DFT results

crystal  space group  system  method  longest Hf bond length in the first coordination shell [Å]  relative change in volume ΔV/V0 [%]
HfRh5  No. 65  at 4 GPa  r2SCAN  2.775  -1.529